| compound | symmetry | system | theory | result |
|---|---|---|---|---|
| MgAu<sub>6</sub>In | P-6m2, hexagonal | In<sub>i</sub><sup>0</sup>, calculated in a cell of 24 atoms | r²SCAN-L | electronic density of states near the Fermi level (within about 0.4 eV) 0.257 states/eV per atom |
| PtSSe | P3m1 | - | rVV10 | electronic density of states near the Fermi level (within about 0.4 eV) 0.146 states/eV per atom |
| WMo2VS8 | P3m1 | As substituting for S (site 4 of 8), 1 in 24 | r²SCAN+D3(BJ) | electronic density of states near the Fermi level (within about 0.4 eV) 0.158 states/eV per atom; degree of spin polarisation around E<sub>F</sub> 24.33 %; net spin magnetic moment per cell 2.586 μB; largest single-site spin moment (m<sub>max</sub>) 0.839 μB |
| V<sub>6</sub>RhCu | Pm-3, cubic | Pt<sub>Rh</sub>, 1/4 substitution | HSE | electronic density of states near the Fermi level (within about 0.4 eV) 0.707 states/eV per atom |
| Ba<sub>3</sub>Pd<sub>4</sub>Zn<sub>4</sub> | I-42m, tetragonal | Au<sub>Zn</sub>, 1/12 substitution | optPBE-vdW | electronic density of states near the Fermi level (within about 0.4 eV) 0.553 states/eV per atom |
| LaIr4B4 | P42/n | Al substituting for B, 1 in 16 | HSE | electronic density of states near the Fermi level (within about 0.4 eV) 0.192 states/eV per atom |
| Ba<sub>2</sub>AuSb | P4/mmm, tetragonal | - | HISS | electronic density of states near the Fermi level (within about 0.4 eV) 0.266 states/eV per atom; polycrystalline shear modulus in the Voigt-Reuss-Hill approximation 19.10 GPa; Young's modulus E in the Hill approximation 48.10 GPa; stiffness matrix element C11 56.71 GPa; stiffness matrix element C12 20.92 GPa; stiffness matrix element C13 20.51 GPa |
| Mg<sub>7</sub>In<sub>4</sub>Sn | P-3m1, trigonal | Mg<sub>In</sub><sup>0</sup> (site 1 of 2), calculated in a cell of 48 atoms | HSEsol | electronic density of states near the Fermi level (within about 0.4 eV) 0.297 states/eV per atom |
| V<sub>13</sub>Pd<sub>3</sub> | Amm2, orthorhombic | Va<sub>V</sub><sup>0</sup> (site 1 of 7), calculated in a cell of 32 atoms | optB88-vdW | electronic density of states near the Fermi level (within about 0.4 eV) 1.134 states/eV per atom |
| NaBa<sub>3</sub>Ru<sub>2</sub>O<sub>9</sub> | P-3m1, trigonal | C<sub>i</sub><sup>0</sup>, calculated in a cell of 30 atoms | r²SCAN | electronic density of states near the Fermi level (within about 0.4 eV) 0.492 states/eV per atom |
| W<sub>2</sub>Al<sub>3</sub>Ge | Amm2, orthorhombic | - | LDA | electronic density of states near the Fermi level (within about 0.4 eV) 0.684 states/eV per atom |
| Ca<sub>5</sub>Zn<sub>2</sub>Sb | Fmmm, orthorhombic | V<sub>Sb</sub><sup>0</sup>, calculated in a cell of 32 atoms | r²SCAN+SOC | electronic density of states near the Fermi level (within about 0.4 eV) 0.823 states/eV per atom |